DFT results

DFT (PBEsol) predicts that ordered Ge₀.₁₂₅Si₀.₈₇₅ (R3m) (-2.25% (0001) biaxial strain) has a volume of 19.7 Å³/atom.